Simulation summary

Calculations on a P atom occupying an O lattice site in bixbyite indium oxide (net charge +1, off-centre P in the optimised geometry) with r2SCAN yield a shortest P–O distance among the neighbors of P and of its initial site of 1.69 Å, a P–O stretching force constant for the nearest O among the neighbors of P and of its initial site of 18.0 eV/Å², a shortest P–In distance among the neighbors of P and of its initial site of 2.34 Å, a P–In stretching force constant for the nearest In among the neighbors of P and of its initial site of 13.4 eV/Å², a phosphorus–indium separation (2nd–3rd closest In atoms neighbouring P or its initial position) of 2.53 Å and a P–In stretching force constant for the 2nd to 3rd nearest In atoms among the neighbors of P and of its initial site of 6.9 eV/Å². With RPBE//rev-vdW-DF2, we obtain for the reaction Mo(C2H4)Cp2Cl* → MoCp2Cl* + C2H4* on Mo(110) an energy barrier for the surface reaction from the adsorbed initial state of 0.45 eV.